1. ordered GaSe0.625S0.375 (P3m1), +2% biaxial strain in the (0001) plane: r2SCAN+D3(BJ) cell length a 3.763 Å, lattice parameter c 31.31 Å, mass density 4.536 g/cm3, average nearest-neighbor distance 2.423 Å, shortest S–neighbor distance in the first coordination shell 2.383 Å, longest S bond length in the first coordination shell 2.385 Å
2. Co2MnPd (P4/nmm): LDA elastic stiffness coefficient c13 213.5 GPa, elastic stiffness coefficient c33 291.6 GPa, elastic stiffness coefficient c44 139.9 GPa, largest local magnetic moment (spin contribution) 2.028 μB, atomic orbital magnetic moment (most magnetic element) 0.015 μB, Poisson's ratio (Voigt–Reuss–Hill average) 0.335